HSE06 gives interstitial C in α-quartz SiO2 (space group P3221) (charge -1, spin 1/2, about C1 symmetry, nucleus: O with 2 Si at 1.61 to 1.63 Å, 2.87 Å from the atom with the most spin, the higher in isotropic coupling's size of 2 such) a ¹⁷O principal hyperfine coupling constant (smallest in magnitude) of -2.82 MHz, an oxygen-17 hyperfine interaction tensor eigenvalue with the middle absolute value of -2.91 MHz, a principal component of A(¹⁷O) with the largest absolute value of -12.5 MHz and a core correction A1c to the ¹⁷O Fermi-contact hyperfine coupling of 2.35 MHz.

HSE06 gives the point defect V(O) in baddeleyite-type HfO2 (charge -2, spin 1, on the O site with 4 Hf at a mean 2.20 Å, about C1 symmetry, nucleus: O with 3 Hf at 2.02 to 2.12 Å, 3.81 Å from the atom with the most spin) (remark: the ground state is unsure) a ¹⁷O principal hyperfine coupling constant (smallest in magnitude) of -2.91 MHz, an oxygen-17 hyperfine interaction tensor eigenvalue with the middle absolute value of -2.93 MHz, a principal component of A(¹⁷O) with the largest absolute value of -6.46 MHz and a core correction A1c to the ¹⁷O Fermi-contact hyperfine coupling of 0.69 MHz.